compound  space group  functional  result
monoclinic Zn$_2$P  C2/m  r2SCAN meta-GGA  volume 15.9 Å³ per atom
cubic Sc$_3$NbO  Pm-3m  SCAN+rVV10  E$_f$ -1.22 eV per atom